First-principles data

At the HSE06 hybrid DFT level, near-interfacial O_i defect in an a-ZrO2/a-Al2O3 stack (within the a-Al2O3 film, 1.5 Å away from interface no. 1, (1 Al, 3 Zr)-coordinated at net charge +2, (3 Al, 1 Zr)-coordinated at net charge -2) (remark: one site in one model; a metastable level; the defect moves or rebonds away from this site; its depth differs with its charge; this method missed its lab check) shows an E(+2/+1) − E_V, with E_V of amorphous ZrO2 of 1.60 eV, a trap depth below the conduction band of amorphous ZrO2, +2/+1 transition of 3.46 eV, an E(+2/+1) − E_V, with E_V of amorphous Al2O3 of 1.60 eV and a trap depth below the conduction band of amorphous Al2O3, +2/+1 transition of 3.84 eV.